Calculated properties

Mg3ZnO4 (C2/m), neutral Mg vacancy (site 3 of 3), 32-atom cell, from the pure elements / HSE06 (remark: doubtful: it includes the strain energy of another functional's geometry) / E_form: 9.5 eV
calcium tantalum germanide CaTaGe (P4/nmm) / AM05 / mean density of states in a window of roughly ±0.2 eV centred on EF: 0.495 states/eV per atom
Cd6S5Se (P1), As substituting for S (site 2 of 3), 1 in 15 / r2SCAN / a-axis length: 5.967 Å / b lattice parameter: 7.209 Å / lattice constant c: 8.389 Å / average bond length at the dopant site (4 nearest neighbors): 2.619 Å / relative change in volume per atom: 0.643 %
intermetallic Lu2HfIn5 (Cmmm) / OFR2 / computed electronic band gap: 0.0 eV
(11-20) intermetallic FeIr2Pd surface (R3m), 5.4 Å film / r2SCAN / computed electronic band gap: 0.0 eV
copper manganese sulfide CuMn2S4 (Fd-3m) / GAM / mean density of states in a window of roughly ±0.4 eV centred on EF: 0.495 states/eV per atom / spin polarization ratio near the Fermi energy: 36.43 % / maximum local spin moment: 3.467 Bohr magnetons
In3Ga3PSb5 (Cm), neutral H in an interstitial position, 36-atom cell, from the pure elements / r2SCAN (remark: doubtful: the k-mesh, or the interpolation on it, may be too coarse) / E_form: 1.2 eV
dizirconium silicide (I4/mcm), Ru substituting for Si, 1 in 8 / PBEsol / mean density of states in a window of roughly ±0.4 eV centred on EF: 0.765 states/eV per atom
RuCo2CuAl4 (I4/mmm), (100) surface, 5.9 Å film / PBEsol / magnetization M: 0.1 μ_B/atom
Sn3SiO8 (P2/m) / MACE-MPA-0+D3(BJ) (machine-learned potential) / mean atomic volume: 11 A^3/atom
(101) Cs2TeI4 surface (I4/mmm), 19.3 Å film / WC / E_vac − E_VBM: 4.9 eV
(0001) intermetallic V3Ru2Fe2 surface (R-3m), 17.7 Å film / MVS (remark: doubtful) / computed electronic band gap: 0.0 eV
zinc aluminate spinel, Pb substituting for Zn, 1 in 4 / r2SCAN+rVV10 (remark: doubtful: it includes the strain energy of another functional's geometry) / substitutional energy: 4.1 eV
strontium copper oxide Sr3Cu2O7 (I4/mmm), Ca substituting for Sr (9-fold site), 1 in 12 / PET-OMAD-S (machine-learned potential) / substitutional energy: 0.0 eV
intermetallic Y2Au3AgGa4 (P-4m2) / rMS-RPBEl / mean density of states in a window of roughly ±0.4 eV centred on EF: 0.443 states/eV per atom
Fe2Pt2Cu5Ni (Pm) / EAM (force field) / S-wave velocity of the polycrystalline material: 1.881 km s⁻¹ / elastic Debye temperature θD: 274.8 K
Ga2AlP2As (Fmmm) / r2SCAN / a-axis length: 5.163 Å / b lattice parameter: 5.176 Å / lattice constant c: 15.48 Å / ρ_calc: 4.871 g/cc / nearest-neighbor distance averaged over all atoms: 2.539 Å / As–neighbour distance averaged over the 6 closest atoms: 2.615 Å
Pb4SnTe5 (I4/mmm), (110) surface, 9.6 Å film / HSEsol / EA: 3.7 eV
molybdenum copper selenide MoCu3Se4 (P-43m), neutral Cu on the Se site, 32-atom cell / r2SCAN / mean density of states in a window of roughly ±0.4 eV centred on EF: 0.572 states/eV per atom
CrIr (P4/mmm), (101) surface, 8.6 Å film / HISS / mean density of states in a window of roughly ±0.2 eV centred on EF: 0.545 states/eV per atom
AgAl3As2Te2 (P-4m2), Cd substituting for Ag, 1 in 4 / PET-OMat-S+D3(BJ) (machine-learned potential) / substitutional energy: 0.0 eV
intermetallic Nb6Zn2Mg3In (I4mm) / r2SCAN / ρ_calc: 6.767 g/cc / nearest-neighbor distance averaged over all atoms: 2.817 Å / a-axis length: 4.019 Å / lattice constant c: 26.61 Å / In–neighbour distance averaged over the 12 closest atoms: 2.994 Å / Mg–neighbour distance averaged over the 12 closest atoms: 3.017 Å
(10-10) Pd6Ge2As surface (P-62m), 17.8 Å film / rev-vdW-DF2 / work function Φ: 4.8 eV
magnesium zinc telluride MgZn2Te3 (Cc), (010) face, 13.2 Å film / PBEsol / E_vac − E_VBM: 5.3 eV
hafnium niobium molybdenum nitride HfNb4MoN6 (R3), O substituting for N (site 1 of 2), 1 in 24 / PBEsol / mean density of states in a window of roughly ±0.4 eV centred on EF: 0.205 states/eV per atom
intermetallic Ti3Bi (Pm-3n), neutral vacant Ti site, 32-atom cell, Ti-rich / PET-OMat-S (machine-learned potential) / E_form: 0.9 eV
Cd4ZnSTe4 (R3m) / HSE06 / mean atomic volume: 32 A^3/atom
In4GaBAs6 (P1), neutral Ga on the In site (site 1 of 4), 36-atom cell, from the pure elements / PBEsol / E_form: -0.4 eV
intermetallic Mn4Ga4Al3In (Imm2) / PBEsol / mean density of states in a window of roughly ±0.4 eV centred on EF: 0.567 states/eV per atom / spin polarization ratio near the Fermi energy: -3.57 % / VRH shear modulus G: 71.06 GPa / VRH Young's modulus: 174.8 GPa / highest zone-center phonon frequency of the computed cell: 392.1 1/cm / maximum local spin moment: 1.527 Bohr magnetons
HfTaPd6 (P63/mmc), neutral Pd-on-Ta antisite, 48-atom cell, from the pure elements / PET-OMAD-S (machine-learned potential) / E_form: 0.7 eV
Zn2Cu3NiSe8 (Imm2) / WC (remark: doubtful: it includes the strain energy of another functional's geometry) / ΔEf: -0.1 eV atom⁻¹
cesium hexabromotungstate(IV) (Fm-3m), (111) face, 12.2 Å film / PET-OMat-S (machine-learned potential) / surface formation energy: 0.0 J/m²